{"compound": "ordered In0.5Al0.5Sb", "space_group": "P-4m2, #115", "system": "(100) facet, 20.2 Å slab", "method": "r2SCAN+SOC", "remark": "doubtful: it includes the strain energy of another functional's geometry", "surface energy per unit area [J/m²]": 0.5}
{"compound": "BaRhAg2In4", "space_group": "R-3m, #166", "system": "(11-20) facet, 9.2 Å slab", "method": "PBEsol", "surface energy per unit area [J/m²]": 0.7}